Calculated properties

[scalar-relativistic Hartree-Fock] an isolated pair of neutral He and Zn atoms, lowest electronic state found, classical scattering by the repulsive part of the potential, by centre-of-mass energy (remark: not checked against measurements): transport cross section at 100 eV = 1.26 Å², transport cross section at 300 eV = 0.582 Å², transport cross section at 1000 eV = 0.229 Å², transport cross section at 3000 eV = 0.0830 Å²
[scalar-relativistic ωB97M-V] Li + Cu system (two neutral atoms in free space), vs. E_cm, classical scattering on the repulsive part of V(r), lowest state found (remark: not checked against measurements): transport cross section at 100 eV = 1.48 Å², transport cross section at 300 eV = 0.756 Å², transport cross section at 1000 eV = 0.307 Å², transport cross section at 3000 eV = 0.119 Å²
[scalar-relativistic CCSD(T)] N + Zr system (two neutral atoms in free space), vs. E_cm, classical scattering on the repulsive part of V(r), lowest state found (remark: not checked against measurements; less sure, as one determinant describes the pair poorly): transport cross section at 100 eV = 2.50 Å², transport cross section at 300 eV = 1.53 Å², transport cross section at 1000 eV = 0.731 Å²
[scalar-relativistic Hartree-Fock] an isolated pair of neutral Tl and Pb atoms, lowest electronic state found, classical scattering by the repulsive part of the potential, by centre-of-mass energy (remark: not checked against measurements): transport cross section at 100 eV = 6.41 Å², transport cross section at 300 eV = 4.29 Å², transport cross section at 1000 eV = 2.53 Å², transport cross section at 3000 eV = 1.45 Å²
[scalar-relativistic Hartree-Fock] I + Pt system (two neutral atoms in free space), vs. E_cm, classical scattering on the repulsive part of V(r), lowest state found (remark: not checked against measurements): transport cross section at 100 eV = 5.82 Å², transport cross section at 300 eV = 3.88 Å², transport cross section at 1000 eV = 2.25 Å², transport cross section at 3000 eV = 1.26 Å²
[scalar-relativistic LDA] Tc + Te system (two neutral atoms in free space), vs. E_cm, classical scattering on the repulsive part of V(r), lowest state found (remark: not checked against measurements): transport cross section at 100 eV = 5.37 Å², transport cross section at 300 eV = 3.46 Å², transport cross section at 1000 eV = 1.91 Å², transport cross section at 3000 eV = 1.04 Å²
[scalar-relativistic LDA] an isolated pair of neutral Ar and K atoms, lowest electronic state found, classical scattering by the repulsive part of the potential, by centre-of-mass energy (remark: not checked against measurements): transport cross section at 100 eV = 3.70 Å², transport cross section at 300 eV = 2.05 Å², transport cross section at 1000 eV = 0.911 Å², transport cross section at 3000 eV = 0.393 Å²
[scalar-relativistic r2SCAN] As + Tc system (two neutral atoms in free space), vs. E_cm, classical scattering on the repulsive part of V(r), lowest state found (remark: not checked against measurements): transport cross section at 100 eV = 4.43 Å², transport cross section at 300 eV = 2.81 Å², transport cross section at 1000 eV = 1.51 Å², transport cross section at 3000 eV = 0.810 Å²
[scalar-relativistic CCSD(T)] Cl + Ni system (two neutral atoms in free space), vs. E_cm, classical scattering on the repulsive part of V(r), lowest state found (remark: not checked against measurements): transport cross section at 100 eV = 2.91 Å², transport cross section at 300 eV = 1.77 Å², transport cross section at 1000 eV = 0.947 Å², transport cross section at 3000 eV = 0.449 Å²
[scalar-relativistic PBE0] Co + Te system (two neutral atoms in free space), vs. E_cm, classical scattering on the repulsive part of V(r), lowest state found (remark: not checked against measurements): transport cross section at 100 eV = 4.38 Å², transport cross section at 300 eV = 2.79 Å², transport cross section at 1000 eV = 1.51 Å², transport cross section at 3000 eV = 0.800 Å²
[scalar-relativistic CCSD(T)] Si + Mo system (two neutral atoms in free space), vs. E_cm, classical scattering on the repulsive part of V(r), lowest state found (remark: not checked against measurements; less sure, as one determinant describes the pair poorly): transport cross section at 100 eV = 3.76 Å², transport cross section at 300 eV = 2.26 Å², transport cross section at 1000 eV = 1.10 Å², transport cross section at 3000 eV = 0.525 Å²
[scalar-relativistic LDA] Pd + Cs system (two neutral atoms in free space), vs. E_cm, classical scattering on the repulsive part of V(r), lowest state found (remark: not checked against measurements): transport cross section at 100 eV = 5.26 Å², transport cross section at 300 eV = 3.51 Å², transport cross section at 1000 eV = 2.02 Å², transport cross section at 3000 eV = 1.09 Å²
[scalar-relativistic CCSD(T)] an isolated pair of neutral Ca and Ge atoms, lowest electronic state found, classical scattering by the repulsive part of the potential, by centre-of-mass energy (remark: not checked against measurements): transport cross section at 100 eV = 3.83 Å², transport cross section at 300 eV = 2.23 Å², transport cross section at 1000 eV = 1.09 Å², transport cross section at 3000 eV = 0.545 Å²
[scalar-relativistic MP2] Mo + Te system (two neutral atoms in free space), vs. E_cm, classical scattering on the repulsive part of V(r), lowest state found (remark: not checked against measurements): transport cross section at 100 eV = 5.52 Å², transport cross section at 300 eV = 3.49 Å², transport cross section at 1000 eV = 1.91 Å², transport cross section at 3000 eV = 1.04 Å²
[scalar-relativistic MP2] Kr + Lu system (two neutral atoms in free space), vs. E_cm, classical scattering on the repulsive part of V(r), lowest state found (remark: not checked against measurements; less sure, as one determinant describes the pair poorly): transport cross section at 100 eV = 5.08 Å², transport cross section at 300 eV = 3.16 Å², transport cross section at 1000 eV = 1.75 Å²
[scalar-relativistic ωB97M-V] Mo + I system (two neutral atoms in free space), vs. E_cm, classical scattering on the repulsive part of V(r), lowest state found (remark: not checked against measurements): transport cross section at 100 eV = 5.68 Å², transport cross section at 300 eV = 3.56 Å², transport cross section at 1000 eV = 1.94 Å², transport cross section at 3000 eV = 1.05 Å²
[scalar-relativistic MP2] Ne + Cl system (two neutral atoms in free space), vs. E_cm, classical scattering on the repulsive part of V(r), lowest state found (remark: not checked against measurements; less sure, as one determinant describes the pair poorly): transport cross section at 1000 eV = 0.601 Å², transport cross section at 3000 eV = 0.238 Å²
[scalar-relativistic CCSD(T)] an isolated pair of neutral As and Cd atoms, lowest electronic state found, classical scattering by the repulsive part of the potential, by centre-of-mass energy (remark: not checked against measurements): transport cross section at 100 eV = 4.53 Å², transport cross section at 300 eV = 2.93 Å²
[scalar-relativistic PBE0] Zn + Cd system (two neutral atoms in free space), vs. E_cm, classical scattering on the repulsive part of V(r), lowest state found (remark: not checked against measurements): transport cross section at 100 eV = 4.45 Å², transport cross section at 300 eV = 2.82 Å², transport cross section at 1000 eV = 1.51 Å², transport cross section at 3000 eV = 0.808 Å²
[scalar-relativistic PBE0] Mn + Ta system (two neutral atoms in free space), vs. E_cm, classical scattering on the repulsive part of V(r), lowest state found (remark: not checked against measurements): transport cross section at 100 eV = 3.77 Å², transport cross section at 300 eV = 2.54 Å², transport cross section at 1000 eV = 1.50 Å², transport cross section at 3000 eV = 0.831 Å²
[scalar-relativistic CCSD(T)] Li + Ar system (two neutral atoms in free space), vs. E_cm, classical scattering on the repulsive part of V(r), lowest state found (remark: not checked against measurements): transport cross section at 100 eV = 1.68 Å², transport cross section at 300 eV = 0.737 Å², transport cross section at 1000 eV = 0.274 Å², transport cross section at 3000 eV = 0.0871 Å²
[scalar-relativistic CCSD(T)] an isolated pair of neutral Sr and Ba atoms, lowest electronic state found, classical scattering by the repulsive part of the potential, by centre-of-mass energy (remark: not checked against measurements; less sure, as one determinant describes the pair poorly): transport cross section at 100 eV = 6.19 Å², transport cross section at 300 eV = 3.69 Å², transport cross section at 1000 eV = 1.92 Å², transport cross section at 3000 eV = 1.02 Å²
[scalar-relativistic r2SCAN] V + Pt system (two neutral atoms in free space), vs. E_cm, classical scattering on the repulsive part of V(r), lowest state found (remark: not checked against measurements): transport cross section at 100 eV = 4.11 Å², transport cross section at 300 eV = 2.70 Å², transport cross section at 1000 eV = 1.56 Å², transport cross section at 3000 eV = 0.848 Å²
[scalar-relativistic LDA] Kr + Rb system (two neutral atoms in free space), vs. E_cm, classical scattering on the repulsive part of V(r), lowest state found (remark: not checked against measurements): transport cross section at 100 eV = 5.20 Å², transport cross section at 300 eV = 2.99 Å², transport cross section at 1000 eV = 1.52 Å², transport cross section at 3000 eV = 0.799 Å²